Within HSE06, La8Zn (space group I4/mmm, No. 139) is found to have a calculated E_gap of 0.0 eV.
TiVO4 (space group Pmma, No. 51) was studied in PBEsol, where its formation enthalpy equals -2.7 eV per atom.
A tin atom occupying an antimony lattice site (Sn(Sb)) in YbCuSb (space group Cmc21, No. 36) (1/8 substitution) was studied in HSE06, where its DOS near E_F (about ±0.4 eV) equals 0.175 states/eV per atom.
Within r2SCAN, KNaPdS2 (space group Cmc21, No. 36) is found to have a cell parameter a of 3.610 Å, a lattice parameter b of 11.09 Å and a unit cell dimension c of 11.15 Å.
The (010) surface of Al5NAs4 (space group Cm) (5.8 Å film) was studied in HISS (remark: doubtful: it includes the strain energy of another functional's geometry), where its E_surf equals 0.8 J/m^2.
Within HSE06, Mn2ZnC(10-10) surface (space group P63/mmc, No. 194) (9.7 Å thick layer) is found to have a DOS near E_F (about ±0.2 eV) of 0.260 states/eV per atom, a spin polarisation near the Fermi level of -17.20 % and a largest atomic spin magnetic moment of 3.659 Bohr magnetons.
Within HSE06, the neutral germanium vacancy (V(Ge)) (next to 3 Ge and 1 Si) in ordered Sn0.125Ge0.625Si0.25 (space group Pmm2, No. 25) (32-atom supercell, elemental reference states) (remark: doubtful: it includes the strain energy of another functional's geometry) is found to have a formation enthalpy of 3.6 eV.
Within HISS, the (11-20) surface of CsNiBr3 (space group P63/mmc) (14.8 Å film) is found to have a conduction band minimum below the vacuum level of 3.3 eV.